DFT results

Formula; Space group; Theory; Crystallographic density D_x [g cm⁻³]; E_compound − E_competing phases [meV per atom]; Energy of cohesion [eV atom⁻¹]
orthorhombic Cs₂NaBr₃; Immm; r2SCAN+rVV10; 3.60; 78; 3.08